Q: What does DFT-r2SCAN give for Er2CoAl4Ge2 (I4/mmm)?
A: The density is 6.67 g/cm³, the energy above competing phases is -54 meV/atom and the states at Fermi level is 0.19 per eV per atom.

Q: What does band alignment (HSE06, as a correction to r2SCAN+rVV10) give for the (112) surface of MgSeO4 (Cmcm) (remark: about 0.3 eV less on a face of like energy)?
A: The barrier for holes from CdTe by HSE06 at the most stable face is 3.81 eV.

Q: What does r2SCANh give for cuprous phosphate (P3̄m1, trigonal)?
A: The net moment is 0.00 μB per atom.

Q: What does DFT-r2SCAN give for the (10-12) surface of Hf2Ta2Al3 (P6/mmm)?
A: The work function is 4.09 eV.

Task: estimate the r2SCAN+rVV10 result for Ag₃TeSe₄ (Cmmm, orthorhombic).
Answer: volume 21.8 Å³ per atom

Task: estimate the DFT-r2SCAN result for Sr₄Sn₁₁IrO₁₆ (P1, triclinic) (remark: the magnetic order is undecided).
Answer: net moment 0.03 μB per atom

Q: What does r2SCAN+rVV10 give for Ta₂VSe₆ (C2/m, monoclinic)?
A: The barrier to sliding is 2.52 meV/Å² and the barrier to sliding, at the harder gap if there are two is 2.52 meV/Å².

Q: What does r2SCAN+rVV10 give for La₄GeAsTe₂ (P2/m, monoclinic)?
A: The volume is 32.0 Å³ per atom.